First-principles data

(100)-oriented tetragonal ordered GaAs0.4Sb0.6 surface (space group I-4m2), 8.4 Å thick layer by r2SCAN meta-GGA → ionization potential 4.8 eV
cubic cobalt (Co) (space group Fm-3m), (111) surface, 18.0 Å thick layer by DFT (PBEsol) → surface formation energy 2.5 J m-2; vs experimental value: Co (Fm-3m): mean surface energy = 2.282 J/m² (high temperature, near melting point)
(10-10)-oriented trigonal Mn2AlO6 surface (space group P-31m), 12.2 Å thick layer by r2SCAN meta-GGA → DOS near EF (about ±0.2 eV) 0.355 states/eV per atom, electron spin polarization in an energy window around EF 99.97 %, largest single-site spin moment (m_max) 2.500 Bohr magnetons
SrCu2Al3 (space group Cmcm), Sn substituting for Al (7-fold site), 1 in 12 by HSE06 hybrid DFT → DOS near EF (about ±0.4 eV) 0.177 states/eV per atom
Zr2RuGa8 (space group P4/mmm) by SCAN+rVV10 → DOS near EF (about ±0.4 eV) 0.352 states/eV per atom
orthorhombic Y2ScAu (space group Imm2) by PBEsol+SOC → DOS near EF (about ±0.2 eV) 1.004 states/eV per atom, mean Fermi speed 2.544 10⁵ m/s
MgRu2Al3, film with its surfaces parallel to the (110) planes, ≈9-Å-thick layer with the outermost Al substituted by Ga, indices in the ordered crystal's lattice basis by HSE06 hybrid DFT → workfunction 4.4 eV
CaAgBi (space group Pnma) by HSE06 hybrid DFT → calculated energy gap 0.0 eV